{"formula": "rock-salt CsF", "sg": "Fm-3m, cubic", "case": "+0.75% (001) biaxial strain", "xc": "vdW-DF2", "energy relative to the unstrained structure [meV atom⁻¹]": 0.761, "mean in-plane stress (negative in compression) [GPa]": 0.541}